Simulation summary

Sn3SeTe2 (space group C2/c, #15) by MACE-MPA-0 (machine-learned potential) -> formation energy -0.34 eV per atom
Ca3Cd2AsP3 (space group Cm, #8) by LDA -> formation energy -0.82 eV per atom
MnCo3 (space group P63/mmc, #194) by r2SCAN -> formation energy 0.05 eV per atom
FeB-type HfSi by LDA -> formation energy -0.90 eV per atom; vs experiment: formation enthalpy -34 kcal/mol (298 K, listed as formation energy)
CaLiSb2 (space group I4/mmm, #139) by HSE06 (remark: doubtful: it includes the strain energy of another functional's geometry) -> formation energy -0.64 eV per atom
SnZrGe2O8 (space group P-42m, #111) by MACE-MPA-0 (machine-learned potential) -> formation energy -1.98 eV per atom
Rb5AgO2S (space group P4/mmm, #123) by PBEsol -> formation energy -0.96 eV per atom
Ba3ZnP2O (space group P4/mmm) by HSE06 -> formation energy -1.34 eV per atom
OF2 (space group Fm-3m) by LDA (remark: doubtful: it includes the strain energy of another functional's geometry) -> formation energy 1.06 eV per atom
CuTa2O6 (space group Cmmm, #65) by WC (remark: doubtful: it includes the strain energy of another functional's geometry) -> formation energy -2.43 eV per atom
Cu6GeWSe8 (space group F-43m, #216) by PET-OMAD-S (machine-learned potential) -> formation energy -0.27 eV per atom
TiNb3Pd12 (space group P-3m1, #164) by r2SCAN -> formation energy -0.44 eV per atom